DFT results

DFT-HSE06 predicts that Hf2Mn2N (Cmmm) (on the lattice of Hf2Ti2N) has a calculated electronic band gap of 0.00 eV.
TPSS gives CaGe$_4$O$_9$ (C2) (biaxial ε$_∥$ = +1%, (010) plane) a calculated electronic band gap of 3.36 eV.
PBEsol0 predicts that alpha-GeS has a calculated electronic band gap of 2.37 eV. Measurements on it find a band gap of 1.8 eV (300 K).
DFT-PBEsol gives Au$_8$Fe (I4/mmm) a calculated electronic band gap of 0.00 eV.
TM gives BeCaO$_2$ (I$\bar{4}$2d) a calculated electronic band gap of 4.79 eV.
DFT-r2SCAN predicts that PbSe$_4$Sn$_2$Zn (P2/m) has a calculated electronic band gap of 0.00 eV.
HSE03 gives FOTi (P4$_1$2$_1$2) (using the VOF cell parameters) a calculated electronic band gap of 1.95 eV.
GW (G0W0@r²SCAN) gives monoclinic O$_3$W (P2$_1$/c) ([010]–[001] shear strain: +1.5%) a calculated electronic band gap of 2.84 eV. In the lab, O3W (P21/c) shows a band gap of 2.8 eV (n-type).